First-principles data

| formula | symmetry | case | theory | result |
|---|---|---|---|---|
| CsICl<sub>6</sub> | R-3 | - | PBEsol | median optical excitation energy 4.356 eV |
| strontium calcium tungsten nitride (SrCa<sub>2</sub>WN<sub>4</sub>) | Pmn2<sub>1</sub> | - | r²SCAN | median optical excitation energy 6.534 eV |
| Ba2SrIn3Ge3H3 | R3 | on the lattice of Ba2SrIn3Sn3H3 | PBEsol | median optical excitation energy 1.943 eV |
| lithium copper zirconium telluride (LiCu<sub>3</sub>ZrTe<sub>4</sub>) | P-43m | - | LAK | median optical excitation energy 4.192 eV |
| K<sub>2</sub>PbSnGeTe<sub>4</sub> | Cm | - | PBEsol | median optical excitation energy 2.827 eV; direction-averaged hole mass m<sub>h</sub> (harmonic mean) 0.258 m₀ |
| Fr3KBrCl3 | Amm2 | - | r²SCAN | median optical excitation energy 10.76 eV |
| MgTe | Fm-3m | +1% uniaxial strain along [001], other dimensions held | mBEEF | median optical excitation energy 4.892 eV; strain-induced change in total energy 0.735 meV per atom; uniaxial stress σ (positive in tension) 0.908 GPa |
| InTaP2O8 | C2/m | - | HSE06+BSE | median optical excitation energy 6.307 eV |
| high-temperature barium metasilicate | - | +2.4% biaxial strain in the (001) plane | PBEsol | median optical excitation energy 10.58 eV; average in-plane normal stress (+ tensile, − compressive) 2.898 GPa |
| LaHfSbO<sub>6</sub> | P312 | +1% biaxial strain in the (11-20) plane | MS1 | median optical excitation energy 9.056 eV; strain-induced change in total energy 1.513 meV per atom; average in-plane normal stress (+ tensile, − compressive) 1.897 GPa |
| NaGaAsH | P6<sub>3</sub>mc | - | HSE06+BSE | median optical excitation energy 3.954 eV |
| CaHF (calcium hydride fluoride) | P4<sub>2</sub>22 | - | SCAN+rVV10 | median optical excitation energy 9.247 eV; energy difference ΔE with respect to the F-43m ordered configuration -8.531 meV per atom |
| Al<sub>4</sub>CO<sub>4</sub> (aluminum tetraoxycarbide) | Cmc2<sub>1</sub> | +6.75% shear strain between [010] and [100] | MGGAC | median optical excitation energy 10.35 eV |
| BeZn<sub>3</sub>TeS<sub>3</sub> | R3m | - | r²SCAN | median optical excitation energy 6.337 eV |
| Cu<sub>2</sub>CdSiTe<sub>4</sub> | C2 | - | HSE06 | median optical excitation energy 4.707 eV; energy difference ΔE with respect to the I-42m ordered configuration 16.32 meV per atom |
| SNF | P-42<sub>1</sub>c | - | rev-vdW-DF2 | median optical excitation energy 7.740 eV |
| barium lithium antimonide (BaLi<sub>4</sub>Sb<sub>2</sub>) | R-3m | +2.25% shear strain between [0001] and [11-20] | PBEsol | median optical excitation energy 2.971 eV; strain-induced change in total energy 0.683 meV per atom; shear component of the stress tensor 0.411 GPa |
| CdSc2SnO6 | R3 | -0.5% uniaxial strain along [0001] | PBEsol | median optical excitation energy 7.460 eV; strain-induced change in total energy 0.198 meV per atom; uniaxial stress σ (positive in tension) -0.813 GPa |
| strontium mercury germanide (Sr<sub>2</sub>HgGe) | Fm-3m | - | HSE06 | median optical excitation energy 0.719 eV |
| copper scandium sulfide (CuScS<sub>2</sub>) | P-4m2 | - | HSE06+BSE | median optical excitation energy 4.542 eV |
| AlB<sub>2</sub>N<sub>3</sub> | P6<sub>3</sub>mc | - | r²SCAN | median optical excitation energy 11.17 eV |
| magnesium cadmium zinc oxide (MgCd<sub>2</sub>Zn<sub>2</sub>O<sub>5</sub>) | I-4m2 | +0.8% biaxial strain in the (001) plane | r²SCAN | median optical excitation energy 6.331 eV; strain-induced change in total energy 0.359 meV per atom; average in-plane normal stress (+ tensile, − compressive) 0.546 GPa |
| InSO3H | P-1 | - | PBEsol | median optical excitation energy 7.319 eV |
| ordered RbTe<sub>0.75</sub>Se<sub>0.25</sub> | Pm | on the lattice of Cs4Te3Se | Hartree-Fock | median optical excitation energy 11.72 eV |
| TiZr<sub>2</sub>S<sub>5</sub>Se | Cm | -2.25% biaxial strain in the (001) plane | MVS | median optical excitation energy 3.400 eV |
| copper niobium oxide (CuNbO<sub>3</sub>) | P2<sub>1</sub>/c | - | HLE16 | median optical excitation energy 3.501 eV |
| Mg<sub>2</sub>PN<sub>3</sub> | Cmce | - | r²SCAN | median optical excitation energy 9.475 eV |
| barium aluminum copper sulfide (BaAlCuS<sub>3</sub>) | Cmcm | - | WC | median optical excitation energy 5.237 eV |
| ordered CsTe<sub>0.75</sub>Se<sub>0.25</sub> | Pm | - | PBEsol | median optical excitation energy 4.628 eV |
| Ni2In-type SrF2 | P63/mmc | at 6 GPa | r²SCAN | median optical excitation energy 14.76 eV |
| calcium beryllium zinc sulfide (CaBeZn<sub>2</sub>S<sub>4</sub>) | I-42m | - | PBEsol | median optical excitation energy 5.915 eV |
| magnesium lanthanum tantalum oxide (Mg<sub>2</sub>LaTaO<sub>6</sub>) | R-3 | at 2.5 GPa | PBEsol | median optical excitation energy 7.951 eV |